DFT results

Task: estimate the DFT-r2SCAN result for PtPd3Ni2Si3 (space group Amm2).
Answer: ΔHf -0.65 eV/atom

Task: estimate the PET-OMat-S (machine-learned potential) result for Si2CSn (space group Pmm2).
Answer: ΔHf 0.77 eV/atom

Q: What does vdW-DF-C09 give for Hf2NbMn3 (space group R-3m) (remark: doubtful: it includes the strain energy of another functional's geometry)?
A: The ΔHf is -0.15 eV/atom.

Q: What does DFT-r2SCAN give for Nb4Mo2C3 (space group P3m1)?
A: The ΔHf is -0.47 eV/atom.

Q: What does RPA@r²SCAN give for Na2ZrSO6 (space group R-3) (remark: doubtful: it includes the strain energy of another functional's geometry)?
A: The ΔHf is -2.02 eV/atom.

Task: estimate the BLYP result for Ca2MgAg4Ga3 (space group P-4m2) (remark: doubtful: it includes the strain energy of another functional's geometry).
Answer: ΔHf -0.31 eV/atom

Q: What does rVV10 give for HfZrTaS6 (space group Cm)?
A: The ΔHf is -1.49 eV/atom.

Q: What does WC give for CaSn2S3 (space group P-3m1)?
A: The ΔHf is -1.12 eV/atom.